DFT results

Compound  Space group  System  Functional  Remark  Result  experiment
beta-GaS  P63/mmc  2D sheet, 3L  HSE06  -  electron affinity χ 3.72 eV  -
BiSbSe3  -  sheet  HSE06  -  computed band gap 1.10 eV  -
Al4Co  I4/m  -  PBEsol  -  ΔEf -0.17 eV/atom  Al4Co (phase not stated): formation enthalpy -38.5 kcal/mol, or -0.334 eV/atom (298 K)
SnSSe  Pm  sheet, 1 layer  r²SCAN+D3(BJ)  -  computed smallest direct gap 1.272 eV  -
4H-SiC (10-10)  -  8.0 Å film with H-terminated surfaces  HSE06@PBE  -  electron affinity χ 1.87 eV  -
NiAs-type CrSb (11-20)  P63/mmc  3.9 Å thin film  LDA  doubtful: it includes the strain energy of another functional's geometry  specific surface energy 1.06 J m⁻²  -
Ga2InSbAs2 (11-20)  P3m1  10.7 Å thin film  PBE  -  E_vac − E_VBM 4.77 eV  -
CuPt-type In0.5Ga0.5As (11-20)  -  8.4 Å thin film  PBEsol+D3  doubtful: it includes the strain energy of another functional's geometry  specific surface energy 0.70 J m⁻²  -
wurtzite Si0.5Ge0.5 (10-10)  P63mc  16.9 Å film with H-terminated surfaces  MACE-MPA-0 (machine-learned potential)  -  surface energy referenced to the bulk and molecular H2 0.143 J m⁻²  -
RhAsI  P3m1  sheet, 3 layers  PBE+D3(BJ)  -  cleavage energy 0.83 J m⁻²  -
rock-salt HfN  -  -  PW91  -  electronic density of states near the Fermi level (within about 0.2 eV) 0.312 states/eV per atom; mean carrier speed at the Fermi energy 10.64 10⁵ m/s  -
IrO2  P42/mnm  neutral O vacancy, 24-atom cell, O-rich  SevenNet-l3i5 (machine-learned potential)  -  E_form 3.61 eV  -